Simulation summary

Crystal & Case & Functional & Remark & Defect segregation energy with respect to bulk MoSi$_2$ (negative = bound) [eV] \\
\hline
diffusion of the interstitial F along the coincidence interface of tetragonal MoSi2(110) with β-Si3N4(0001) & domain-matched at 3:1 surface unit cells, 29.9° twist, Si$_3$N$_4$ carrying strains of 3.1% and 2.8% & RPBE & the same calculation in r2SCAN missed its lab check; an idealized interface; some host atoms leave their sites in the lowest form & -4.73 \\
diffusion of the Si self-interstitial along the (103)[010] symmetric tilt grain boundary in C11b MoSi2 & - & PBEsol & not checked against measurements & -0.21 \\